Simulation summary

A complex of a substitutional arsenic dopant and a carbon self-interstitial in carbon (space group Fd$\bar{3}$m) (charge 0, spin 1/2, about Cs symmetry, nucleus: C with 3 C at 1.33 to 1.40 Å, part of the defect and with the most spin) was studied in r²SCAN on HSE06 geometries (remark: its atoms moved far from the named sites; in a test radical the isotropic part was over 25% off the all-electron value), where its isotropic ¹³C hyperfine coupling a equals 128 MHz and its axial ¹³C hyperfine coupling b (A∥ = a + 2b) equals 81.4 MHz. Within DD-PBE0 on HSE06 geometries, a complex of substitutional fluorine on the carbon site and substitutional vanadium on the silicon site in 4H-silicon carbide (4H polytype, charge +1, spin 3/2, on the hexagonal site of C and the quasi-cubic site of Si, about C1 symmetry, nucleus: C with 3 Si at 1.85 to 1.86 Å and 1 V at 2.03 Å, 2.03 Å from the atom with the most spin) (remark: this charge is never the stable one; a state with opposed spins is lower; the ground state is unsure) is found to have an isotropic ¹³C hyperfine coupling a of -10.3 MHz, an axial ¹³C hyperfine coupling b (A∥ = a + 2b) of 0.25 MHz and a net spin on the atom (in its Voronoi cell) of -0.007 electrons.